Calculated properties

According to DFT-PBE, NbSiC₂ (space group P3m1, #156) (+2% biaxial strain in the (0001) plane, other dimensions held) (remark: doubtful: the average over energy may be far from the value at the Fermi level itself, and can even change the other way) has a density of states within about 0.4 eV of the Fermi energy of 0.323 states/eV per atom.
At the DFT-PBEsol level, zirconium tantalum carbide (ZrTa₆C₇) (space group R3̄m, #166) (at 8 GPa) shows a density of states within about 0.4 eV of the Fermi energy of 0.289 states/eV per atom.